Computed values

Formula & Symmetry & Functional & Remark & Energy of mixing from ThAl3 and LuAl3 in the P63/mmc structure [meV/atom] \\
\hline
LuThAl$_6$ & P$\bar{6}$m2, hexagonal & PBEsol & doubtful & 17.78 \\